At the MACE-MPA-0 (machine-learned potential) level, Ti2MoCr3 in P4/mmm, #123 shows an average volume per atom of 14 Å³ per atom.

According to GAM, a neutral Br interstitial in KAs4O6Br in P6/mmm (36-atom cell) has a net magnetic moment of the simulation cell (spin only) of 0.999 μB and a highest spin magnetic moment among all atomic sites of 0.339 μB.

According to r2SCAN+rVV10, a neutral Zr vacancy (Vac_Zr) (site 2 of 2) in HfZr3V2N6 in P-1, #2 (24-atom supercell, referenced to the pure elements) (remark: doubtful: it includes the strain energy of another functional's geometry) has a formation energy E_f of 2.0 eV.

At the hybrid DFT (HSE06) level, Co on the Hg site (CoHg) in stannite-type Cu2HgSnTe4 (1/4 substitution) (remark: doubtful: it includes the strain energy of another functional's geometry) shows a substitution energy of -0.3 eV.

According to DFT (r2SCAN), the (101) surface of Sc3Co2Zn in P4/mmm (11.8 Å film) has an electronic density of states near the Fermi level (within about 0.2 eV) of 0.794 states/eV per atom.

At the MEAM (force field) level, V8Co in I4/mmm shows a second-order elastic constant C44 of 52.29 GPa, a Poisson's ratio from the Hill-averaged bulk and shear moduli of 0.347, a longitudinal sound velocity vl (polycrystalline) of 5.986 km s⁻¹, a vt (polycrystal) of 2.896 km s⁻¹ and a Debye temperature from elastic constants of 408.6 K.

At the DFT (PBEsol) level, Sn on the Au site (SnAu) in L12 AuCu3 (1/8 substitution) shows an electronic density of states near the Fermi level (within about 0.4 eV) of 0.292 states/eV per atom.

At the DFT (r2SCAN) level, Al substituting for Si in CaIr2Si in I41/amd (1 in 8) shows a unit cell dimension a of 4.184 Å, a c-axis lattice parameter of 33.26 Å, an average nearest-neighbor distance at the 5-coordinate dopant site of 2.478 Å and a change in cell volume per atom of 0.916 %.

At the hybrid DFT (HSE06) level, the Sr2PtAl (11-20) surface in R3m, #160 (thickness t = 4.3 Å) (remark: doubtful: it includes the strain energy of another functional's geometry) shows an E_surf of 0.6 J/m².

According to DFT (r2SCAN), Hf on the Nb site (HfNb) in NbRhNi4 in F-43m, #216 (1/4 substitution) has a unit cell dimension a of 6.615 Å, an average nearest-neighbor distance at the 16-coordinate dopant site of 2.792 Å and a change in cell volume per atom of 0.772 %.

At the MACE-MPA-0 (machine-learned potential) level, K2Hf2BrCl5 in Amm2 shows a highest Gamma-point phonon wavenumber of the calculated cell of 234.6 cm-1.

At the DFT (PBEsol) level, a neutral Pb vacancy (11-fold site) in Pb4F7I in Cmcm (24-atom cell) (remark: doubtful: the cell's symmetry or starting geometry may have kept it from a lower structure) shows a calculated widest DOS gap near the Fermi level EF of 2.527 eV and a calculated energy separation between the highest filled and lowest empty states of 0.380 eV.

At the HISS level, cubic Laves phase NbCr2 shows an electronic density of states near the Fermi level (within about 0.4 eV) of 0.573 states/eV per atom.

According to DFT (r2SCAN), N on the O site (NO) in La5Si3O in P63/mcm, #193 (1/4 substitution) has an electronic density of states near the Fermi level (within about 0.4 eV) of 0.489 states/eV per atom.

At the DFT (r2SCAN) level, the (001) surface of In2HfO5 in Cmcm (10.7 Å film) shows a calculated Eg^dir of 2.615 eV.

At the DFT (LDA) level, the BaScP (100) surface in P4/nmm, #129 (thickness t = 10.5 Å) shows a vacuum work function of 2.0 eV.

At the r2SCAN+rVV10 level, a neutral N vacancy (VN) (next to 2 N, 3 Ti and 3 Zr) in HfZr2TiN4 in P3m1, #156 (cell size N_atoms = 32) shows an electronic density of states near the Fermi level (within about 0.4 eV) of 0.333 states/eV per atom.

At the hybrid DFT (HSE06) level, the MgHg2Te3 (010) surface in Imm2, #44 (thickness t = 13.8 Å) shows a calculated Eg^dir of 1.548 eV.

At the DFT (r2SCAN) level, AlGa3Ge2O10 in Cm, #8 shows an avg. distance from Ga to its 6 NNs of 2.008 Å and an avg. distance from Al to its 6 NNs of 1.943 Å.

At the r2SCAN+D3(BJ)+SOC level, the Ta2Nb5 (110) surface in I4/mmm, #139 (thickness t = 11.6 Å) shows a vacuum work function of 4.7 eV.

At the DFT (r2SCAN) level, a neutral Si-on-Co antisite (SiCo) (12-fold site) in Co6ZrSi4 in P-6m2, #187 (cell size N_atoms = 33) shows a mean radial displacement of the defect's first coordination shell (positive outward) of 0.015 Å and a displacement d_max of the most displaced host atom of 0.129 Å.

At the DFT (r2SCAN) level, Cs2CeIBr5 in Cm, #8 shows an average volume per atom of 40 Å³ per atom.

According to r2SCAN+D3(BJ), a 2D sheet of Ni2SnTe2 in P63/mmc, #194 (2-layer stack) has a vacuum work function of 5.0 eV.

At the DFT (r2SCAN) level, Sc on the Zr site (ScZr) in Zr2Co in I4/mcm, #140 (1/16 substitution) shows a unit cell dimension a of 6.291 Å, a c-axis lattice parameter of 5.577 Å, an average nearest-neighbor distance at the 15-coordinate dopant site of 3.170 Å and a change in cell volume per atom of 0.065 %.

At the HSE06+D3(BJ) level, Sb3AsSe6 in P21/m, #11 shows a calculated widest DOS gap near the Fermi level EF of 0.403 eV and a calculated energy separation between the highest filled and lowest empty states of 0.403 eV.

According to DFT (LDA), a (110)-cut slab of CoPt5 (thickness ≈ 8 Å, indexed as {100} in the underlying cubic cell) has a vacuum work function of 5.6 eV.

At the DFT (PBEsol) level, Pd4CoNi3Ge4 in I-42m, #121 shows a formation energy per atom of -0.5 eV per atom.

At the hybrid DFT (HSE06) level, Cs2MgBr3Cl in Immm, #71 shows a calculated band gap of 5.2 eV.

According to OFR2, Zr on the Hf site (ZrHf) in Sc3HfPd4 in R-3m, #166 (1/4 substitution) has an electronic density of states near the Fermi level (within about 0.4 eV) of 0.756 states/eV per atom.

According to DFT (LDA), In on the Al site (InAl) in CaAl2Se4 in Cccm, #66 (1/12 substitution) (remark: doubtful: it includes the strain energy of another functional's geometry) has a substitution energy of 1.2 eV.

According to DFT (PBEsol), In on the Pb site (InPb) in Pb2TiNbO6 in Fm-3m, #225 (1/8 substitution) (remark: doubtful) has an electronic density of states near the Fermi level (within about 0.4 eV) of 0.205 states/eV per atom.

At the DFT (LDA) level, CrNi3 in P4/mmm, #123 shows an electronic density of states near the Fermi level (within about 0.4 eV) of 1.466 states/eV per atom.